Calculated properties

| Crystal | Space group | experiment | Functional | Remark | Result |
|---|---|---|---|---|---|
| Zr2Ta3Ir | P63/mmc | - | r2SCAN | - | Zr 4d electron count per atom (filled states) 3.0; normalized first moment of the occupied Zr 4d projected density of states about EF -1.63 eV; Ta 5d electron count per atom (filled states) 4.0; normalized first moment of the occupied Ta 5d projected density of states about EF -2.06 eV; Ir 5d electron count per atom (filled states) 7.8; normalized first moment of the occupied Ir 5d projected density of states about EF -3.69 eV |
| Cs2KFeCl6 | Fm-3m | - | HSE06 | - | maximum absolute site-projected moment within Fe spheres 4.13 μB |
| AgHgBrF2 | P21/m | - | HSE06 | - | theoretical minimum vertical gap between the valence and conduction bands 1.92 eV; theoretical electronic band gap Eg with SOC included 1.71 eV; theoretical direct band gap with SOC 1.87 eV |
| PuCoSbH | P3m1 | - | r2SCAN | - | E_form -0.54 eV/atom |
| iridium | P63/mmc | Ir (Fm-3m): Debye temperature 420 K (calorimetric, limit T to 0 K); Ir (fcc, Fm-3m): longitudinal speed of sound 5380 m/s, or 5.38 km/s (293 K), transverse speed of sound 3050 m/s | r2SCAN | metallic, and in good metals electrons carry most of the heat | κe (Wiedemann–Franz, 300 K) 92 W m⁻¹ K⁻¹; Pugh's ratio B/G 1.81; longitudinal sound velocity vL 5.41 km/s; vt 3.05 km/s; Debye-averaged speed of sound 3.39 km/s; T_Debye 417 K; κ_min 1.1 W m⁻¹ K⁻¹ |
| LaYNi4 | F-43m | - | r2SCAN | - | ε2 at 0.5 eV excluding the intraband (Drude) term 70; ε2 at 0.75 eV excluding the intraband (Drude) term 65; ε2 at 1 eV excluding the intraband (Drude) term 65; ε2 at 1.25 eV excluding the intraband (Drude) term 48; ε2 at 1.5 eV excluding the intraband (Drude) term 28; ε2 at 2 eV excluding the intraband (Drude) term 24 |
| Ba2AgIn3Ga4 | P-4m2 | - | r2SCAN | - | electric field gradient Vzz at Ba -3.10 ×10²¹ V/m²; EFG asymmetry (Ba) 0.85; modulus of the barium nuclear quadrupole coupling e²Qq/h 17.7 MHz; max. NQR freq. (Ba) 9.87 MHz; electric field gradient Vzz at Ag -2.62 ×10²¹ V/m²; EFG asymmetry (Ag) 0.00 |
| C22H12F8N6NiO2 | P-1 | - | HSE06 | - | theoretical minimum vertical gap between the valence and conduction bands 2.88 eV; theoretical electronic band gap Eg with SOC included 2.85 eV |
| TiRhPdIn | I-4m2 | - | r2SCAN | - | orbital-resolved DOS at EF for Ti 3d (eV⁻¹ per Ti atom) 0.46; orbital-resolved DOS at EF for Rh 4d (eV⁻¹ per Rh atom) 0.18; orbital-resolved DOS at EF for Pd 4d (eV⁻¹ per Pd atom) 0.13; orbital-resolved DOS at EF for In 5s (eV⁻¹ per In atom) 0.004; orbital-resolved DOS at EF for In 5p (eV⁻¹ per In atom) 0.16 |
| Ca2Hf7O16 | R-3 | - | r2SCAN | - | basal-plane hole effective mass 2.9 m0; hole eff. mass (c direction) 39 m0 |
| TaW6Mo | P4/mmm | - | r2SCAN | - | 450 nm reflectance 53 %; 550 nm reflectance 55 %; 633 nm reflectance 58 %; 650 nm reflectance 58 % |
| K2Cu5(OH)4Cl8·2H2O | Pc | - | r2SCAN | - | 46 component of the elastic stiffness tensor in Voigt notation 1.4 GPa |
| Li4MnV3(PO4)4 | Pm | - | r²SCAN+U | - | electron effective mass along [010] 0.59 m0; me* at 11° from the ab-plane normal 0.61 m0; electron effective mass at 11° from the a axis 0.66 m0 |
| LiIn2NpBr6 | P21/c | - | r²SCAN+U | - | convex hull distance ΔE_hull 36 meV per atom; density ρ 4.87 g/cc |
| Ag4Zn3 | I4/mmm | - | r2SCAN | - | shortest Zn–Zn bond length 2.66 Å; nearest-neighbour bond length d(Ag–Zn) 2.75 Å |
| CoNiPt2 | P4/mmm | - | r2SCAN | - | theoretical electronic band gap Eg with SOC included 0.00 eV |
| Ba4IrAuBr2 | P2/m | - | r²SCAN+rVV10 | - | average Bader volume of Ba 29.7 Å^3; average Bader volume of Ir 40.7 Å^3; average Bader volume of Au 41.8 Å^3; average Bader volume of Br 42.4 Å^3 |
| LaPuBr6 | R-3 | - | r²SCAN+rVV10 shifted to the HSE06 gap | - | zero-frequency electronic refractive index 1.82; high-frequency relative permittivity 3.32; RI at 589 nm 1.85; optical anisotropy Δn in the long-wavelength limit 0.003; birefringence at 589 nm 0.003; Abbe number Vd 37 |
| Sr3AlN3 | P21/c | - | r2SCAN | - | electron effective mass mn* (density of states) 0.30 m0; CB effective density of states at 300 K 4.2e+18 cm^-3; energy separation to the next conduction band 0.38 eV; effective mass of holes 3.1 m0; effective hole mass for density of states calculations 5.5 m0; effective DOS Nv (T = 300 K) 3.3e+20 cm^-3 |
| Ba3Ag3Sn8 | C2/m | - | r2SCAN | - | orbital-resolved DOS at EF for Ba 5d (eV⁻¹ per Ba atom) 0.30; orbital-resolved DOS at EF for Ag 4d (eV⁻¹ per Ag atom) 0.045; orbital-resolved DOS at EF for Sn 5s (eV⁻¹ per Sn atom) 0.050; orbital-resolved DOS at EF for Sn 5p (eV⁻¹ per Sn atom) 0.33 |
| Ba7Pt3 | P63mc | - | r2SCAN | - | nearest-neighbour bond length d(Ba–Pt) 3.11 Å |
| calcium pentafluoroaluminate | P21/c | - | r2SCAN | - | energy separation ΔE to the next valence band 0.00 eV |
| WSe6AtCl6 | P-1 | - | r²SCAN+rVV10 | - | separation of the two highest valence bands in the VBM spin channel 0.74 eV |
| Ba2MnO4 | Pnma | - | r²SCAN+U | - | E_form -2.56 eV/atom |